Calculated properties

Ga vacancy near the interface of Al2O3 on In0.5Ga0.5As(001) with As surface termination, 5.4 Å into In0.5Ga0.5As from interface 2, lower As-terminated (001) In0.5Ga0.5As against Al2O3, site bonded to 4 As by DFT-HSE06 (remark: one site in one model; this method missed its lab check) -> isotropic 75As hyperfine parameter at the most spin-polarized atom in charge state -2 188.1 MHz